Calculated properties

| Crystal | Case | Method | Remark | Transition level above valence band of Si0.75Ge0.25 (+1/0) [eV] |
|---|---|---|---|---|
| Si vacancy with added H near the interface of SiO2 on Si0.75Ge0.25(001) strained to Si | 3.5 Å deep in Si<sub>0.75</sub>Ge<sub>0.25</sub>, measured from interface 1 | HSE06 | one site in one model; one charge is only metastable; the defect moves or rebonds away from this site; this method missed its lab check | -0.29 |